[LDA (VWN)] ErGeS in P4/nmm, #129: magnetic moment = 0.86 μB per atom
[HISS+SOC] SrCuSn in P4/nmm: computed band gap = 0.00 eV
[DFT-r2SCAN] BeCdZn2S4 in R3m, #160, (0001) biaxial strain, ε = -1.5%: lowest optical phonon at the zone centre (negative if imaginary) = 40.58 cm⁻¹, mean electronic relative permittivity = 5.408, long-wavelength refractive index (mean over directions) = 2.326, birefringence (extraordinary less ordinary index) = 0.080
[DFT-HSE06] 3C-BaOsO3, at 8 GPa (remark: without LO-TO splitting): highest zone-center phonon = 643 cm⁻¹
[MS1] ordered Zn0.6Cd0.4S0.4Te0.6 in Cm, #8 (remark: doubtful: it includes the strain energy of another functional's geometry): formation energy = -0.52 eV per atom
[DFT-r2SCAN] Zn2ZrO4 in C2/m: mean distance from the Zr site to its 6 nearest neighbours = 2.113 Å
[MACE-MPA-0 (machine-learned potential)] BeMg4Se3Te2 in Imm2, #44: formation energy = -0.97 eV per atom
[mBEEF] Pb2TiSiO6 in P4/mmm: computed smallest direct gap = 1.328 eV
[DFT-PBEsol] GaAl2N3 in Immm, #71, (010) biaxial strain, ε = +1.5%: energy relative to the unstrained cell = 4.717 meV/atom, mean in-plane stress, positive in tension = 5.936 GPa
[SOGGA11] TiTe in I4_1md, #109, at the lattice parameters of HfTe: lowest optical phonon at the zone centre (negative if imaginary) = 93.61 cm⁻¹
[DFT-r2SCAN] Fe2NiB2 in P2/m, #10: magnetic moment = 1.01 μB per atom
[DFT-r2SCAN] AlCoCuNi in Pmmm, #47: volume = 11.3 Å³ per atom